crystal & symmetry & system & functional & result \\
\hline
wurtzstannite copper zinc tin sulphide & - & - & DFT (r2SCAN) & length of lattice vector a 7.606 Å; b-axis lattice constant 6.615 Å; unit cell dimension c 6.304 Å \\
D022 titanium trialuminide & - & magnesium at the titanium position, 11.1% Mg substitution & DFT (r2SCAN) & length of lattice vector a 3.850 Å; unit cell dimension c 8.529 Å; doped-site bond distance d_avg, averaged over the 12 nearest neighbours 2.871 Å; ΔV_atom/V_atom 1.001 % \\
Ti₃Al₄C₆ & R3̄m & oxygen at the carbon position (next to 3 Al and 3 Ti), 4.17% O substitution & DFT (r2SCAN) & length of lattice vector a 3.213 Å; unit cell dimension c 47.12 Å; doped-site bond distance d_avg, averaged over the 6 nearest neighbours 2.273 Å; ΔV_atom/V_atom 0.030 % \\
Ga₄In₄P₃As₅ & P3m1 & aluminum at the gallium position (site 3 of 4), 1 out of 12 & DFT (r2SCAN) & length of lattice vector a 4.092 Å; unit cell dimension c 27.12 Å; doped-site bond distance d_avg, averaged over the 4 nearest neighbours 2.480 Å; ΔV_atom/V_atom 0.004 % \\
ordered In₀.₆₂₅Ga₀.₃₇₅As & P3m1 & iron at the gallium position, 1 out of 6 & DFT (r2SCAN) & length of lattice vector a 8.383 Å; unit cell dimension c 6.894 Å; doped-site bond distance d_avg, averaged over the 4 nearest neighbours 2.468 Å; ΔV_atom/V_atom -0.168 % \\
Al₂AgTi & P4mm & - & DFT (r2SCAN) & length of lattice vector a 2.974 Å; unit cell dimension c 7.353 Å; theoretical density 5.355 g/cm³; average nearest-neighbor distance 2.722 Å; separation of the closest pair of atoms 2.720 Å \\
lead disulfide & Pa3̄ & - & hybrid DFT (HSE06) & length of lattice vector a 6.937 Å; theoretical density 5.398 g/cm³; average nearest-neighbor distance 2.379 Å; separation of the closest pair of atoms 2.073 Å \\
double perovskite Sr2AlTaO6 & Fm-3m & Rb substituting for Sr, 1 in 8 & DFT (r2SCAN) & length of lattice vector a 7.804 Å; doped-site bond distance d_avg, averaged over the 12 nearest neighbours 2.826 Å; ΔV_atom/V_atom 0.647 % \\
Rh₃W & P6₃/mmc & iron at the rhodium position, 1 out of 18 & DFT (r2SCAN) & length of lattice vector a 5.453 Å; unit cell dimension c 4.338 Å; doped-site bond distance d_avg, averaged over the 12 nearest neighbours 2.684 Å; ΔV_atom/V_atom -0.496 % \\
SnLa₄SbSe₂ & P2/m & - & DFT (r2SCAN) & length of lattice vector a 7.743 Å; b-axis lattice constant 4.518 Å; unit cell dimension c 7.825 Å \\
Ge2As2Te5 & P-3m1 & Cd substituting for Ge, 12.5% Cd & r²SCAN+rVV10 & length of lattice vector a 4.117 Å; unit cell dimension c 16.79 Å; doped-site bond distance d_avg, averaged over the 6 nearest neighbours 2.977 Å; ΔV_atom/V_atom -0.376 % \\
W₃V & Fm3̄m & - & DFT (r2SCAN) & length of lattice vector a 6.252 Å; theoretical density 16.37 g/cm³; average nearest-neighbor distance 2.707 Å; separation of the closest pair of atoms 2.707 Å \\